{"compound": "CrTaC", "space_group": "P3m1", "system": "ε_biax = +1.5% in the (11-20) plane", "method": "optB88-vdW", "density of states within about 0.2 eV of the Fermi level [states/eV per atom]": 0.469, "mean Fermi velocity [10⁵ m/s]": 3.760}
{"compound": "TaHf3N4", "space_group": "Pmm2", "system": "+2.25% [100] uniaxial strain", "method": "r2SCAN", "density of states within about 0.2 eV of the Fermi level [states/eV per atom]": 0.304, "energy relative to the unstrained cell [meV/atom]": 8.851, "uniaxial stress, positive in tension [GPa]": 10.84}
{"compound": "PtAl7", "space_group": "P2/m", "method": "optB88-vdW", "density of states within about 0.2 eV of the Fermi level [states/eV per atom]": 0.392}
{"compound": "Al2CuAg", "space_group": "Cm", "method": "LDA", "density of states within about 0.2 eV of the Fermi level [states/eV per atom]": 0.326, "mean Fermi velocity [10⁵ m/s]": 9.498, "Drude plasma energy (mean over directions) [eV]": 8.107, "resistivity times mean free path, ρλ (mean over directions) [10⁻¹⁶ Ω m²]": 8.478}
{"compound": "Sc4PAs3", "space_group": "Cmmm", "system": "-1.5% [010] uniaxial strain", "method": "optB88-vdW", "density of states within about 0.2 eV of the Fermi level [states/eV per atom]": 0.133}
{"compound": "CuCd2Ti6", "space_group": "Fmmm", "system": "+2.25% [010] uniaxial strain", "method": "r2SCAN+SOC", "density of states within about 0.2 eV of the Fermi level [states/eV per atom]": 0.768, "energy relative to the unstrained cell [meV/atom]": 1.014, "uniaxial stress, positive in tension [GPa]": 0.830}
{"compound": "WTaS3Te", "space_group": "P3m1", "method": "LDA", "density of states within about 0.2 eV of the Fermi level [states/eV per atom]": 0.444}
{"compound": "PtAl3", "space_group": "P63/mmc", "method": "PBEsol", "density of states within about 0.2 eV of the Fermi level [states/eV per atom]": 0.467}
{"compound": "SnHgCu2STe2Se", "space_group": "Cm", "method": "PBEsol", "density of states within about 0.2 eV of the Fermi level [states/eV per atom]": 0.108, "shear modulus (Hill average) [GPa]": 19.95, "Young's modulus (Hill average) [GPa]": 53.70, "Poisson's ratio (Hill average)": 0.346, "longitudinal speed of sound in a polycrystal [km/s]": 3.599, "transverse speed of sound in a polycrystal [km/s]": 1.748}
{"compound": "Cu3IrMg2", "space_group": "R-3m", "method": "PBEsol", "density of states within about 0.2 eV of the Fermi level [states/eV per atom]": 0.432, "shear modulus (Hill average) [GPa]": 55.37, "Young's modulus (Hill average) [GPa]": 145.7, "elastic constant C11 [GPa]": 209.8, "elastic constant C12 [GPa]": 83.70, "elastic constant C13 [GPa]": 90.92}
{"compound": "Au", "space_group": "Fm-3m", "system": "+1.5% uniaxial strain along [001]", "method": "HISS", "density of states within about 0.2 eV of the Fermi level [states/eV per atom]": 0.222, "mean Fermi velocity [10⁵ m/s]": 17.28, "energy relative to the unstrained cell [meV/atom]": 0.743, "uniaxial stress, positive in tension [GPa]": 0.622}
{"compound": "Zr2Hf2CN3", "space_group": "Pmmm", "method": "HSE06", "density of states within about 0.2 eV of the Fermi level [states/eV per atom]": 0.243}
{"compound": "In2Mg2NaBa", "space_group": "P-3m1", "method": "PBEsol", "density of states within about 0.2 eV of the Fermi level [states/eV per atom]": 0.690, "shear modulus (Hill average) [GPa]": 15.20, "Young's modulus (Hill average) [GPa]": 38.63, "elastic constant C11 [GPa]": 60.29, "elastic constant C12 [GPa]": 21.17, "elastic constant C13 [GPa]": 15.30}
{"compound": "Be5Ti", "space_group": "P6/mmm", "system": "on the lattice of Be5Zr", "method": "rMS-RPBEl", "density of states within about 0.2 eV of the Fermi level [states/eV per atom]": 0.346}
{"compound": "Ga2InPSb2", "space_group": "P3m1", "method": "LDA", "density of states within about 0.2 eV of the Fermi level [states/eV per atom]": 0.091}
{"compound": "SnTiSe4", "space_group": "C2/m", "method": "HSEsol+SOC", "density of states within about 0.2 eV of the Fermi level [states/eV per atom]": 0.229}